Compound & Case & Theory & Remark & Result \\
\hline
bare Cu(111) slab & reaction Ru(EtCp)(dmpd) → C14H19Ru* + H* (by C-H scission; Ru(EtCp)(dmpd) = (2,4-dimethylpentadienyl)(ethylcyclopentadienyl)ruthenium) at a full inhibitor layer of 3-hexyne (bound by hexyne → C6H9* + ½ H2; 2.7 per nm²), surface cell area 1.48 nm², p = 10 Pa & transition-state theory on r²SCAN+rVV10 & not checked against measurements; a product has no bond to the surface, and might desorb; an unconfirmed saddle; assumes that the H is carried off; the inhibitors move aside, over an unknown barrier; with estimated vibrations & log10 of the net rate per site in s⁻¹, ignoring competing reactions (150 °C) -13.9; log10 of the net rate per site in s⁻¹, ignoring competing reactions (250 °C) -11.4; log10 of the net rate per site in s⁻¹, ignoring competing reactions (350 °C) -9.7 \\
amorphous HfO2 with 6.7 OH per nm² & reaction O-[C2H6ClSi]* + HfCl4 → O-HfCl3* + [C2H6ClSi]Cl at a full inhibitor layer of dichlorodimethylsilane (bound by SiMe2Cl2 + H* → SiC2H6Cl* + HCl; 3.3 per nm²), less one molecule per cell,, 1.19 nm² cell & r²SCAN+rVV10 & an unconfirmed saddle; one patch of a glass that a learned potential made & Bader charge of the reacting O atom at the transition state -1.33 e; Bader charge of the reacting Si atom at the transition state 2.91 e; Bader charge of the reacting Hf atom at the transition state 2.54 e; Bader charge of the reacting Cl atom at the transition state -0.76 e \\
clean TiN(100) surface & RuO4 adsorbed on a full inhibitor layer of methanethiol (bound by MeSH → CH3S* + ½ H2; 6.2 per nm²), 1.78 nm² surface unit cell & transition-state theory on rev-vdW-DF2//r²SCAN+rVV10 & not checked against measurements; with estimated vibrations & Arrhenius activation energy of molecular desorption (250 °C) 1.43 eV; log10 of the rate constant of molecular desorption in s⁻¹ (150 °C) 0.8; log10 of the rate constant of molecular desorption in s⁻¹ (250 °C) 4.0; log10 of the rate constant of molecular desorption in s⁻¹ (350 °C) 6.2 \\
amorphous SiO2 with 4.1 OH per nm² & reaction [C7H5O2]* + Ru(EtCp)2 → EtCp* + [C7H5O2]Ru(EtCp) (Ru(EtCp)2 = bis(ethylcyclopentadienyl)ruthenium) at a full inhibitor layer of benzoic acid (bound by PhCOOH + OH* → C7H5O2* + H2O; 3.4 per nm²), 1.45 nm² cell, gas at 10 Pa & transition-state theory on r²SCAN+rVV10 & not checked against measurements; from a constrained structure, not a true saddle; one patch of a glass that a learned potential made; the slab has a lower form; with estimated vibrations & log10 of the rate constant of the reaction from the adsorbed state in s⁻¹ (250 °C) -41.4; log10 of the reaction probability per collision (250 °C) -52.8 \\
bare W(110) slab & tricarbonyl(cycloheptatriene)molybdenum adsorbed on a full inhibitor layer of butylphosphonic acid (bound by BuPO3H2 → PC4H10O3* + ½ H2; 5.4 per nm²), 1.48 nm² surface unit cell & transition-state theory on r²SCAN+rVV10 & not checked against measurements; with estimated vibrations & Arrhenius activation energy of molecular desorption (250 °C) 0.55 eV; log10 of the rate constant of molecular desorption in s⁻¹ (150 °C) 11.3; log10 of the rate constant of molecular desorption in s⁻¹ (250 °C) 12.6 \\
bare Ru(0001) slab & H2O adsorbed on a full inhibitor layer of 1-octanethiol (bound by OctSH → C8H17S* + ½ H2; 5.7 per nm²), 1.57 nm² surface unit cell & RPBE//r²SCAN+rVV10 & r2SCAN+rVV10 missed its lab check on layers' densities and losses & molecular adsorption energy (negative if bound) 0.58 eV \\
β-Si$_3$N$_4$(0001) (surface groups per nm²: 6.0 Si-H, 6.0 NH) & reaction N-H* + Ru(tmm)(CO)3 → N-Ru(CO)3(tmm·H)* (Ru(tmm)(CO)3 = tricarbonyl(trimethylenemethane)ruthenium), surface cell area 1.50 nm², p = 10 Pa & transition-state theory on r²SCAN+rVV10 & this method missed its lab check on sticking probabilities; with estimated vibrations & log10 of the prefactor of the reaction from the adsorbed state in s⁻¹ (250 °C) 11.3; log10 of the rate constant of the reaction from the adsorbed state in s⁻¹ (250 °C) -16.4 \\